First-principles data

TaNbN2 (Imm2) | DFT (PBEsol) | energy of formation: -1.37 eV/atom
MgHfZrAg (P4mm) | vdW-DF-C09 (remark: doubtful: it includes the strain energy of another functional's geometry) | energy of formation: -0.11 eV/atom
Sn2Ge2As3P (C2) | r2SCAN meta-GGA | energy of formation: 0.16 eV/atom
trigonal HgPb₅S₃Te₃ (P3m1, trigonal) | DFT (PBEsol) | energy of formation: -0.36 eV/atom
cubic InMgNiPt (F4̄3m, cubic) | rSCAN | energy of formation: -0.48 eV/atom
orthorhombic Gd₂GeNi₈Sn (Immm, orthorhombic) | HSE06 hybrid DFT (remark: doubtful: it includes the strain energy of another functional's geometry) | energy of formation: -0.39 eV/atom
TiCu3 (Fm-3m) | vdW-DF2 (remark: doubtful: it includes the strain energy of another functional's geometry) | energy of formation: 0.00 eV/atom
triclinic C₁₀H₆Br₂AuI₄N₂ (P1̄, triclinic) | rVV10 | energy of formation: -0.06 eV/atom
La2Mg5Si3 (P4mm) | DFT (PBEsol) | energy of formation: -0.39 eV/atom
tetragonal C₂CoLu (P4/nmm, tetragonal) | PET-OMat-S (machine-learned potential) | energy of formation: -0.37 eV/atom
CoPd4NiSn2 (Amm2) | DFT (PBEsol) | energy of formation: -0.31 eV/atom
monoclinic Ag₂STe₂ (C2/m, monoclinic) | r2SCAN meta-GGA | energy of formation: -0.02 eV/atom
monoclinic RuSe₄ (C2/m, monoclinic) | DFT (PBEsol) | energy of formation: -0.19 eV/atom
tetragonal Mg₃O₆Sn₂Zn (P4mm, tetragonal) | MACE-MPA-0+D3(BJ) (machine-learned potential) | energy of formation: -1.91 eV/atom
MgAl2Se4 (Ama2) | DFT (PBEsol) | energy of formation: -0.91 eV/atom
HfPdCu (I4mm) | SevenNet-l3i5 (machine-learned potential) | energy of formation: -0.57 eV/atom